First-principles data

Calculations on the gas-phase formation of SiH₃OC(CH₃)(O) and HN(CH₃)₂ from SiH₃N(CH₃)₂ and CH₃C(O)OH by protonolysis with r²SCAN-D4//ωB97X-D3(BJ) (remark: the same calculation in ωB97M-V missed its lab check on activation energies; the saddle lies below the separated products) yield an activation enthalpy ΔH‡ at 298 K for the singlet pathway from isolated reactants of -37.7 kJ mol⁻¹.
With PW6B95-D3(BJ)//ωB97X-D3(BJ), we obtain for the gas-phase silylation Ni(EtCp)2 + SiH4 → Ni(EtCp)(SiH3) + EtCpH (EtCpH: 1-ethylcyclopentadiene) (remark: not checked against measurements) an activation enthalpy at 298 K relative to the separated reactants on the triplet surface of 156.2 kJ mol⁻¹.
With PW6B95-D3(BJ)//ωB97X-D3(BJ), we obtain for the exchange reaction BBr₃(g) + Al(C₂H₅)₃(g) → BBr₂CH₂CH₃(g) + Al(C₂H₅)₂Br(g) (remark: not checked against measurements) an activation enthalpy ΔH‡ at 298 K for the singlet pathway from isolated reactants of -10.6 kJ mol⁻¹.
With PBE0-D3(BJ)//ωB97X-D3(BJ), we obtain for the gas-phase silylation Cu(iPr-amd) + Si2Cl6 → Cu(SiCl3) + SiCl3N(C(CH3)(NCH(CH3)2))(CH(CH3)2) (iPr-amd: N,N'-diisopropylacetamidinate) (remark: not checked against measurements; the saddle lies below the separated products) an activation enthalpy ΔH‡ at 298 K for the singlet pathway from isolated reactants of -125.7 kJ mol⁻¹.
With PBE0-D3(BJ)//ωB97X-D3(BJ), we obtain for the exchange reaction MoO(CH₃)Cl₃(g) + Al(CH₃)₃(g) → MoO(CH₃)₂Cl₂(g) + Al(CH₃)₂Cl(g) (remark: not checked against measurements) an activation enthalpy ΔH‡ at 298 K for the singlet pathway from isolated reactants of -27.3 kJ mol⁻¹.
Calculations on the gas-phase ligand exchange WH(O)2Cl + SiH4 → WH2(O)2 + SiH3Cl with ωB97M-V//ωB97X-D3(BJ) (remark: not checked against measurements) yield an activation enthalpy ΔH‡ at 298 K for the singlet pathway from isolated reactants of 96.9 kJ mol⁻¹.
Calculations on the gas-phase insertion Ti(N(CH3)2)2Cl2 + SiF2 → Ti(N(CH3)2)2(SiClF2)Cl with PW6B95-D3(BJ)//ωB97X-D3(BJ) (remark: the same calculation in ωB97M-V missed its lab check on activation energies; a lower saddle may exist) yield an activation enthalpy ΔH‡ at 298 K for the singlet pathway from isolated reactants of -30.0 kJ mol⁻¹.
Calculations on the abstraction reaction WOF₄ + SiCl₃ → WOF₃ + SiCl₃F in the gas phase with PBE0-D3(BJ)//ωB97X-D3(BJ) (remark: the same calculation in ωB97M-V missed its lab check on activation energies; strong spin-orbit coupling is left out) yield an activation enthalpy at 298 K relative to the separated reactants on the doublet surface of 23.0 kJ mol⁻¹.
With PW6B95-D3(BJ)//ωB97X-D3(BJ), we obtain for the gas-phase formation of Ir(CH₃CH₂O)F₅ and HF from IrF₆ and CH₃CH₂OH by protonolysis (remark: the same calculation in ωB97M-V missed its lab check on activation energies; strong spin-orbit coupling is left out) a quartet-path enthalpy barrier at 298 K measured from the separated reactants of 78.7 kJ mol⁻¹.
With CCSD(T)//ωB97X-D3(BJ), we obtain for the gas-phase ligand exchange B(CH3)3 + SiH3N(CH3)2 → B(CH3)2(N(CH3)2) + SiH3CH3 (remark: not checked against measurements) an activation enthalpy ΔH‡ at 298 K for the singlet pathway from isolated reactants of 82.0 kJ mol⁻¹.
Calculations on the gas-phase abstraction Sc(Me-amd)Cp2 + CH3 → Sc(CH3NC(CH3)NCH2)Cp2 + CH4 (Me-amd: N,N'-dimethylacetamidinate) with r²SCAN-D4//ωB97X-D3(BJ) (remark: the same calculation in ωB97M-V missed its lab check on activation energies) yield an activation enthalpy at 298 K relative to the separated reactants on the doublet surface of 9.8 kJ mol⁻¹.
Calculations on the gas-phase protolysis Rh(EtCp)(chd) + HBr → Rh(chd)Br + EtCpH (EtCpH: 1-ethylcyclopentadiene, chd: 1,3-cyclohexadiene) with PBE0-D3(BJ)//ωB97X-D3(BJ) (remark: the same calculation in ωB97M-V missed its lab check on activation energies; the saddle lies below the separated products) yield an activation enthalpy ΔH‡ at 298 K for the singlet pathway from isolated reactants of 44.7 kJ mol⁻¹.